Calculated properties

compound; space group; system; functional; remark; me* [m_e]
HfSn3Se2S6; C2/m; -; PBE+D3(BJ); -; 0.48
CaPbZrTiO6; Pm, no. 6; -; DFT (PBEsol); doubtful; 0.96
Re3S4Cl; P-1; -; DFT-LDA; doubtful; 1.07
Hf3S5Se; Cm, no. 8; isolated sheet, 2 layers; rVV10; doubtful; 0.42
Sb2Te3 (antimony telluride); R-3m, no. 166; isolated sheet, 1 layer; revPBE+D3; -; 0.10
InGaBAl3P6; Cm, no. 8; -; DFT (PBE); -; 0.27
HfS3; P21/m; sheet, 2 layers; DFT-LDA; -; 0.41
ordered Si1.5Ge1.5N4; R-3m, no. 166; -; DFT-LDA; -; 0.37